aluminum-containing [1-10] symmetric tilt boundary Σ11(332) in bcc molybdenum, substituted for Mo, areal solute concentration 1.07 atoms/nm²
functional: DFT-r2SCAN
shortest Al-Mo contact: 2.55 angstrom
Al solute Bader net charge: 1.05 e
increase in normal expansion over the pure, solute-free grain boundary: -0.02 angstrom